| crystal | symmetry | system | method | remark | maximum spin magnetic moment on a single atom [μB] |
|---|---|---|---|---|---|
| monoclinic Ba2 Cu1 O8 P2 | C2/m | (001) facet, film 6.6 angstroms in thickness | HSE06 | not the ground state | 0.766 |